Compound; Case; Functional; Remark; Result
cluster of 2 Al atoms on α-cristobalite SiO2(101) terminated by 2.4 OSi(CH3)3 and 2.4 OH groups per square nanometer; lowest form found, unreacted with the surface; r2SCAN+rVV10; "this method missed its lab check; may include a change of the surface itself; an atom lies within the surface"; "energy per atom relative to the bulk metal 2.59 eV; binding energy per atom against free atoms (positive if bound) 1.14 eV"
Mg_4 on H-terminated Si(100)-(2×1), one H per dimer atom; lowest form found, unreacted with the surface; r2SCAN+rVV10; "this method missed its lab check; rests on an intact structure that is metastable against reacting with the surface"; "energy per atom relative to the bulk metal 1.20 eV; binding energy per atom against free atoms (positive if bound) 0.62 eV; energy to split into adsorbed clusters of 2 and 2 atoms 0.65 eV"
2-atom Re nanocluster on a single-layer 1T-SnS2 nanosheet; lowest form found, including any reaction with the surface; r2SCAN+rVV10; "this method missed its lab check; it reacts with the surface, and a lower structure may well be missing"; "energy per atom relative to the bulk metal 2.27 eV; binding energy per atom against free atoms (positive if bound) 5.69 eV"